Computed values

Compound & Symmetry & Method & Remark & Mixing enthalpy (reference states: Ir and Co, both in space group Fm$\bar{3}$m) [meV per atom] \\
\hline
CoIr & No. 123 & r2SCAN+rVV10 & doubtful: it includes the strain energy of another functional's geometry & 111.7 \\